DFT results

Task: estimate the GGA-PBEsol result for PdPt3Y2Zn2 (P3m1).
Answer: formation energy per atom -0.9 eV per atom

Task: estimate the HSEsol result for A15 Cr3Ru.
Answer: D(E) averaged from about 0.2 eV below to about 0.2 eV above E_F 0.971 states/eV per atom, Voigt–Reuss–Hill shear modulus 113.0 GPa, Young's modulus E in the Hill approximation 303.1 GPa, C11 496.2 GPa, C12 228.6 GPa and C44 101.0 GPa

Q: What does GGA-PBEsol give for TaW3Pt2 (Cmmm) (remark: without LO-TO splitting)?
A: The ω_max(Γ) is 212 1/cm.

Task: estimate the RPA@r2SCAN result for AlO4Zn2 (I4/mmm).
Answer: formation energy per atom -1.7 eV per atom

Task: estimate the HSE result for Cu2O3S (P21/c) ((010) in-plane biaxial strain of +1.6%, no out-of-plane cell relaxation).
Answer: calculated lowest direct bandgap 3.465 eV and optical transition energy (median) 8.458 eV

Task: estimate the PET-MAD-S 1.6 (machine-learned potential) result for F6NbZn (Fm-3m) (-1.5% (001) biaxial strain).
Answer: strain energy E_s 5.052 meV per atom and average of the two in-plane principal stresses (tension taken as positive) -3.622 GPa

Task: estimate the r²SCAN result for Na4O5Se (I4).
Answer: formation energy per atom -1.5 eV per atom

Q: What does OFR2 give for KTlCdSnTe4 (I222) (remark: doubtful)?
A: The electron band mass is 0.30 m_0.

Q: What does HSE give for Al2BaBi2O7 (R32) (-3% [0001] uniaxial strain)?
A: The average transverse strain is 0.519 %.

Task: estimate the HSE result for AlAs2In2P (P3m1) (P = 6 GPa).
Answer: a 4.056 Å, cell length c 19.97 Å, ρ 5.107 g/cm^3, mean nearest-neighbor separation 2.454 Å, min. Al–1NN distance 2.389 Å and longest Al bond length in the first coordination shell 2.447 Å

Task: estimate the LDA result for Pt2PdCo3 (P3m1).
Answer: magnetic moment 1.0 μ_B/atom

Task: estimate the WC result for CrRu3V4 (P4/mmm).
Answer: D(E) averaged from about 0.2 eV below to about 0.2 eV above E_F 1.064 states/eV per atom

Task: estimate the GGA-PBEsol result for CaRuSi3 (Cmmm).
Answer: K_0 107 GPa

Q: What does OFR2 give for Al2Fe3 (Fdd2)?
A: The spin polarisation in the vicinity of the Fermi level is -35.20 % and the highest spin magnetic moment among all atomic sites is 2.218 μB.

Q: What does TPSS give for Ni6SbTi (P4/mmm) (remark: doubtful: it includes the strain energy of another functional's geometry)?
A: The formation energy per atom is -0.3 eV per atom.

Task: estimate the GGA-PBEsol result for Hf2NbO8Ti (C222) (remark: doubtful).
Answer: volume per atom 13 Å3/atom

Task: estimate the r²SCAN result for Ag3Al4Ni6Rh3 (Cm).
Answer: D(E) averaged from about 0.4 eV below to about 0.4 eV above E_F 0.835 states/eV per atom, Voigt–Reuss–Hill shear modulus 60.45 GPa, Young's modulus E in the Hill approximation 162.7 GPa, polycrystalline Poisson's ratio ν (Hill average) 0.346, isotropic aggregate V_P 5.436 km s⁻¹ and transverse elastic wave velocity in the polycrystal 2.637 km s⁻¹

Task: estimate the LAK result for Ge7Si4Sn3 (R3m) (R3m-type order, 14% pairs of dissimilar atoms).
Answer: formation energy per atom 0.1 eV per atom

Task: estimate the r²SCAN result for Nb5Ni2 (I4/mmm) (at 16 GPa).
Answer: a 3.146 Å, cell length c 20.92 Å, ρ 9.333 g/cm^3, mean nearest-neighbor separation 2.635 Å, min. Ni–1NN distance 2.545 Å and longest Ni bond length in the first coordination shell 2.567 Å

Task: estimate the GGA-PBEsol result for Cu2Lu2PbSrTe6 (Amm2) (remark: doubtful).
Answer: static dielectric constant 34

Q: What does RPA@r2SCAN give for AgLiO4S (I-4) (remark: doubtful: it includes the strain energy of another functional's geometry)?
A: The formation energy per atom is -1.5 eV per atom.

Task: estimate the PET-OMat-S (machine-learned potential) result for O4Rb3Rh (I4/mmm) (-1% [100] uniaxial strain).
Answer: strain energy E_s 0.393 meV per atom and σ (uniaxial, tension positive) -0.604 GPa

Task: estimate the GGA-PBEsol result for In4PbPd6Sn (C2/m) (+0.5% (100) biaxial strain).
Answer: volume per atom 18 Å3/atom

Task: estimate the optB86b-vdW+U+SOC result for Gd2CN2O2 (P-3m1).
Answer: highest spin magnetic moment among all atomic sites 6.801 μB and maximum absolute local orbital moment 0.008 μB